First-principles data

According to r2SCAN on r2SCAN+rVV10 geometries, a surface Mo atom (bonded to H and 10 Mo; level with the adsorbate-free surface's top heavy atom; one of 4 alike) beside reacted SiH3(NEt2) (split into C4H11NSi (on Mo) and 2 × H (on Mo)) on bare Mo(110) surface (coverage = 0.89/nm2) (remark: other products may be lower) has a Q<sub>Bader</sub> of Mo (ground state) of 0.08 e, a Bader charge of Mo with the core hole (hole charge included) of -0.36 e and an initial-state ΔBE(Mo 3d5/2) range across like atoms (max − min) of 0.09 eV.